Computed values

RPBE ΔSCF on r²SCAN+rVV10 geometries predicts that a surface Ta atom (bonded to 10 Ta, and to Si of the adsorbate; level with the adsorbate-free surface's top heavy atom) beside the adsorbed product of the step SiH2Cl* → SiH2* + Cl* (earlier: SiH2Cl2 dissociates at its bond to Cl) on clean Ta(110) (surface coverage 0.81 nm⁻²) (remark: its lab check passed, but had no case like this; the product may have lower forms) has a BE(Ta 4f7/2) relative to the Fermi edge with single-line experimental calibration of 21.77 eV and a Ta 4f7/2 chemical shift referenced to the substrate's own Ta 4f7/2 line of 0.20 eV. r²SCAN ΔSCF on r²SCAN+rVV10 geometries gives a surface Ta atom (bonded to H and 3 N, and to N and C of the adsorbate; level with the adsorbate-free surface's top heavy atom; one of 2 alike) beside reacted SiMe2(NMe2)2 (split into C4H12NSi (on Ta) and C2H6N (on Ta)) on bare θ-TaN(0001), ending in Ta (surface coverage 1.12 nm⁻²) (remark: its lab check passed, but had no case like this; the surface is metastable, as it has a lower form; its calibration, in a metal, may not carry over; other products may be lower) a BE(Ta 4f7/2) relative to the Fermi edge with single-line experimental calibration of 22.93 eV.